Sr3SnCl8 (I4/mmm) by hybrid DFT (HSE06) => theoretical minimum direct energy gap 5.07 eV, theoretical E_gap with SO coupling 4.55 eV
Hf2TaC2 (C2/c), sulfur interstitial defect (S(i)) by DFT (r2SCAN) => E_bind (single S interstitial) 2.00 eV, lattice volume expansion due to a single sulfur interstitial 10.2 Å^3, change in total magnetic moment of the cell on adding one S atom 0.00 Bohr magnetons
AgCd2GaSe4(110) (I-42m) by r2SCAN+rVV10 => E_surf 0.5 J m-2
CaRhSi3 (I4mm) by DFT (PBEsol) => compression modulus 112 GPa
InAlO3 (P63/mmc) by hybrid DFT (HSE06) => n-type Fermi surface complexity factor N_v*K* from HSE06 1, smallest principal electron effective mass (HSE06) 0.30 m₀, HSE06 electron effective mass along the heaviest direction 0.32 m₀, smallest HSE06-calculated vertical energy difference between the electron band and the next band near the CB edge 1.47 eV, assured electron complexity factor (HSE06) 1, assured m*_DOS,e (HSE06) 0.30 m₀
Sr4Bi2O (I4mm), iodine substituting for oxygen (I(O)) by a hydrogen-like model (on r2SCAN+rVV10's band mass) (remark: a hydrogen-like estimate) => donor depth below E_c 0.01 eV, ionization energy of the deepest defect level, measured from the nearer band edge 0.01 eV
double perovskite Ba2ZnMoO6 by DFT (r2SCAN) => energy of the self-trapped electron level below the conduction band edge 1.18 eV, energy gain on self-trapping of an excess electron 0.36 eV
KLiZnO2 (C2/m) by DFT (r2SCAN) => G-modulus 36 GPa, E-modulus 92 GPa
Nd4MgIr (F-43m) by DFT (PBEsol) => compression modulus 55 GPa
thortveitite-type scandium pyrogermanate by HSE06 with spin-orbit coupling where it matters, over all directions => conduction-band effective mass 0.58 m₀
IrAsTe (P213) by r2SCAN+rVV10 => net magnetization 0.0 μ_B/atom
YIrO4 (P21/c), neutral O vacancy by DFT (r2SCAN) => net magnetic moment of the vacancy supercell relative to the pristine supercell 0.00 Bohr magnetons
SiTeS (P21/c) by r2SCAN+rVV10 => E_f -0.4 eV/atom
brownmillerite-type dicalcium aluminate(211) by r2SCAN+rVV10 => E_surf 1.8 J m-2
Ag2HgGeTeS3 (Cm) by DFT (r2SCAN) => net magnetization 0.0 μ_B/atom
KTaCl6 (potassium hexachlorotantalate(V)) (R-3) by r2SCAN+rVV10 => mean atomic volume 26 Å³ per atom